| crystal | symmetry | method | permittivity at 633 nm (ε1) | permittivity at 633 nm (ε2) |
|---|---|---|---|---|
| Pd4Zr3Ge2Si2 | Immm, orthorhombic | DFT-r2SCAN | 7.1 | 19 |
| RhRuMgCe | Pmmm, orthorhombic | DFT-r2SCAN | 4.9 | 25 |
| PtGe | C2/m | DFT-r2SCAN | 3.9 | 19 |
| AlPtMgBa | R3m, rhombohedral | DFT-r2SCAN | -8.3 | 10 |
| Sc6SiP2Se3 | C2/m, monoclinic | DFT-r2SCAN | 5.7 | 10 |
| AgIrSr2N | P4/mmm, tetragonal | DFT-r2SCAN | -5.5 | 13 |
| ZnSb | Imm2, orthorhombic | r²SCAN+rVV10 | 4.6 | 5.3 |
| GaIrNiV | I-4m2, tetragonal | DFT-r2SCAN | 14 | 26 |
| Ta5Cu4Si4 | I4/m | DFT-r2SCAN | 2.6 | 21 |
| Mn3GeN | Pm-3m, cubic | DFT-r2SCAN | -0.17 | 19 |
| ordered Ba2.5Sr0.5As2 | Immm, orthorhombic | r²SCAN+rVV10 | 10 | 4.7 |
| InCa2Si2 | P4/mbm, tetragonal | DFT-r2SCAN | 3.4 | 14 |